Within r2SCAN on r2SCAN+rVV10 geometries, a surface Mo atom (bonded to O and 10 Mo, and to S of the adsorbate; 1.1 Å below the adsorbate-free surface's top heavy atom) beside intact adsorbed HexSH on p(2×1)-O/Mo(110) (0.5 ML, threefold hollow) (coverage 0.89 × 10¹⁴ cm⁻²) (remark: at best metastable, as a reacted form is lower) is found to have a Bader charge of Mo (ground state) of 0.49 e and a Bader charge of Mo (with the core hole, counting its charge) of 0.04 e.